{"formula": "bare ruthenium(0001)", "case": "bis(ethylcyclopentadienyl)ruthenium adsorbed on a full inhibitor layer of imidazole (bound by imidazole → C3H3N2* + ½ H2; 4.4 per nm²), less one molecule per cell,, simulation cell cross-section 1.57 nm²", "xc": "transition-state theory on r²SCAN+rVV10", "remark": "not checked against measurements; with estimated vibrations", "Arrhenius E_des for intact molecular desorption at 250 °C [eV]": 0.94, "log10 of the pre-exponential for desorption of the adsorbed molecule without reaction, in s⁻¹, at 250 °C": 18.2, "log10[k_des,mol (s⁻¹)] at 150 °C": 7.0, "log10[k_des,mol (s⁻¹)] at 250 °C": 9.2, "log10[k_des,mol (s⁻¹)] at 350 °C": 10.6}
{"formula": "amorphous HfO2 with 6.7 OH per nm²", "case": "butylsilane adsorbed, 1.19 nm² cell", "xc": "transition-state theory on HSE06-D3(BJ)//r²SCAN+rVV10", "remark": "not checked against measurements; one patch of a glass that a learned potential made", "Arrhenius E_des for intact molecular desorption at 250 °C [eV]": 0.95, "log10[k_des,mol (s⁻¹)] at 150 °C": 6.0, "log10[k_des,mol (s⁻¹)] at 250 °C": 8.1, "log10[k_des,mol (s⁻¹)] at 350 °C": 9.6, "log10[k_des,mol (s⁻¹)] at 450 °C": 10.6}
{"formula": "bare tungsten(110)", "case": "WOCl4 adsorbed on a full inhibitor layer of aniline (bound by aniline → C6H6N* + ½ H2; 2.7 per nm²), simulation cell cross-section 1.48 nm²", "xc": "transition-state theory on r²SCAN+rVV10", "remark": "not checked against measurements; each molecule is taken to wait as the bound ion; the adsorbed precursor is ionized, so this holds only at about one per cell; with estimated vibrations", "Arrhenius E_des for intact molecular desorption at 400 °C [eV]": 1.86, "log10 of the pre-exponential for desorption of the adsorbed molecule without reaction, in s⁻¹, at 400 °C": 16.7, "log10[k_des,mol (s⁻¹)] at 250 °C": -1.3, "log10[k_des,mol (s⁻¹)] at 400 °C": 2.8, "log10[k_des,mol (s⁻¹)] at 550 °C": 5.3}
{"formula": "bare copper(110)", "case": "tricarbonyl(trimethylenemethane)ruthenium adsorbed on a full inhibitor layer of aniline (bound by aniline → C6H6N* + ½ H2; 3.7 per nm²), less one molecule per cell,, simulation cell cross-section 1.08 nm²", "xc": "transition-state theory on r²SCAN+rVV10", "remark": "not checked against measurements; with estimated vibrations", "Arrhenius E_des for intact molecular desorption at 250 °C [eV]": 0.69, "log10 of the pre-exponential for desorption of the adsorbed molecule without reaction, in s⁻¹, at 250 °C": 17.6, "log10[k_des,mol (s⁻¹)] at 150 °C": 9.3, "log10[k_des,mol (s⁻¹)] at 250 °C": 10.9, "log10[k_des,mol (s⁻¹)] at 350 °C": 12.0}
{"formula": "bare Ir(111)", "case": "tricarbonyl(trimethylenemethane)ruthenium adsorbed on a full inhibitor layer of (dimethylamino)trimethylsilane (bound by SiMe3(NMe2) → SiC5H14N* + ½ H2; 1.9 per nm²), less one molecule per cell,, 1.59 nm² cell", "xc": "transition-state theory on r²SCAN+rVV10", "remark": "not checked against measurements; with estimated vibrations", "Arrhenius E_des for intact molecular desorption at 250 °C [eV]": 1.34, "log10 of the pre-exponential for desorption of the adsorbed molecule without reaction, in s⁻¹, at 250 °C": 18.9, "log10[k_des,mol (s⁻¹)] at 150 °C": 2.9, "log10[k_des,mol (s⁻¹)] at 250 °C": 6.0, "log10[k_des,mol (s⁻¹)] at 350 °C": 8.0}
{"formula": "amorphous Ta2O5 with 4.7 OH per nm², carrying the product of O-H* + Ru(acac)2(CO)2 → O-Ru(acac)(CO)2* + Hacac", "case": "H2 adsorbed, simulation cell cross-section 1.27 nm²", "xc": "transition-state theory on optB88-vdW//r²SCAN+rVV10", "remark": "not checked against measurements; one patch of a glass that a learned potential made; the precursor's own reaction is doubtful; the reference surface relaxed to a lower form; the slab has a lower form", "Arrhenius E_des for intact molecular desorption at 250 °C [eV]": 0.02, "log10[k_des,mol (s⁻¹)] at 150 °C": 12.1, "log10[k_des,mol (s⁻¹)] at 250 °C": 12.2, "log10[k_des,mol (s⁻¹)] at 350 °C": 12.2, "log10[k_des,mol (s⁻¹)] at 450 °C": 12.2}
{"formula": "bare TiN(100)", "case": "tricarbonyl(trimethylenemethane)ruthenium adsorbed on a full inhibitor layer of benzaldehyde (bound by benzaldehyde → benzaldehyde*; 2.2 per nm²), less one molecule per cell,, 1.78 nm² cell", "xc": "transition-state theory on rev-vdW-DF2//r²SCAN+rVV10", "remark": "not checked against measurements; with estimated vibrations", "Arrhenius E_des for intact molecular desorption at 250 °C [eV]": 0.76, "log10[k_des,mol (s⁻¹)] at 150 °C": 10.2, "log10[k_des,mol (s⁻¹)] at 250 °C": 12.0}
{"formula": "(101) surface of α-cristobalite SiO2 with 4.9 single Si-OH groups per nm²", "case": "(1-ethyl-1,4-cyclohexadiene)(ethylbenzene)ruthenium adsorbed, simulation cell cross-section 1.63 nm²", "xc": "transition-state theory on r²SCAN+rVV10", "remark": "not checked against measurements", "Arrhenius E_des for intact molecular desorption at 250 °C [eV]": 0.88, "log10 of the pre-exponential for desorption of the adsorbed molecule without reaction, in s⁻¹, at 250 °C": 18.6, "log10[k_des,mol (s⁻¹)] at 150 °C": 8.1, "log10[k_des,mol (s⁻¹)] at 250 °C": 10.1, "log10[k_des,mol (s⁻¹)] at 350 °C": 11.5, "log10[k_des,mol (s⁻¹)] at 450 °C": 12.4}
{"formula": "Si(100)-(2×1) surface with one NH2 and one H per dimer and all NH2 groups aligned on one side of the row", "case": "bis(cyclopentadienyl)ruthenium adsorbed, simulation cell cross-section 1.18 nm²", "xc": "transition-state theory on ωB97M-V//r²SCAN+rVV10", "remark": "not checked against measurements", "Arrhenius E_des for intact molecular desorption at 250 °C [eV]": 0.63, "log10[k_des,mol (s⁻¹)] at 150 °C": 9.0, "log10[k_des,mol (s⁻¹)] at 250 °C": 10.4, "log10[k_des,mol (s⁻¹)] at 350 °C": 11.4, "log10[k_des,mol (s⁻¹)] at 450 °C": 12.0}
{"formula": "amorphous MoO3, OH coverage 4.1 nm⁻² (native MoOx model)", "case": "MoCl5 adsorbed on a full inhibitor layer of butylphosphonic acid (bound by BuPO3H2 + OH* → PC4H10O3* + H2O; 3.4 per nm²), less one molecule per cell,, simulation cell cross-section 1.46 nm²", "xc": "transition-state theory on r²SCAN+rVV10", "remark": "not checked against measurements; one patch of a glass that a learned potential made; the reference layer relaxed to a lower form; with estimated vibrations", "Arrhenius E_des for intact molecular desorption at 400 °C [eV]": 0.91, "log10 of the pre-exponential for desorption of the adsorbed molecule without reaction, in s⁻¹, at 400 °C": 17.4, "log10[k_des,mol (s⁻¹)] at 250 °C": 8.5, "log10[k_des,mol (s⁻¹)] at 400 °C": 10.5, "log10[k_des,mol (s⁻¹)] at 550 °C": 11.8}
{"formula": "bare NiAl(110)", "case": "bis(ethylcyclopentadienyl)ruthenium adsorbed on a full inhibitor layer of aniline (bound by aniline → C6H6N* + ½ H2; 4.3 per nm²), less one molecule per cell,, 0.92 nm² cell", "xc": "transition-state theory on r²SCAN+rVV10", "remark": "not checked against measurements; crowded by its periodic images; with estimated vibrations", "Arrhenius E_des for intact molecular desorption at 250 °C [eV]": 0.75, "log10 of the pre-exponential for desorption of the adsorbed molecule without reaction, in s⁻¹, at 250 °C": 18.2, "log10[k_des,mol (s⁻¹)] at 150 °C": 9.3, "log10[k_des,mol (s⁻¹)] at 250 °C": 11.0, "log10[k_des,mol (s⁻¹)] at 350 °C": 12.2}
{"formula": "molybdenum (110) surface with an ordered (2×1) oxygen adlayer in three-fold hollows at half-monolayer coverage", "case": "HfCl4 adsorbed on a full inhibitor layer of (dimethylamino)trimethylsilane (bound by SiMe3(NMe2) → SiC3H9* + C2H6N*; 1.1 per nm²), simulation cell cross-section 1.82 nm²", "xc": "transition-state theory on r²SCAN+rVV10", "remark": "not checked against measurements; with estimated vibrations", "Arrhenius E_des for intact molecular desorption at 250 °C [eV]": 1.28, "log10 of the pre-exponential for desorption of the adsorbed molecule without reaction, in s⁻¹, at 250 °C": 17.4, "log10[k_des,mol (s⁻¹)] at 150 °C": 2.0, "log10[k_des,mol (s⁻¹)] at 250 °C": 5.0, "log10[k_des,mol (s⁻¹)] at 350 °C": 7.0}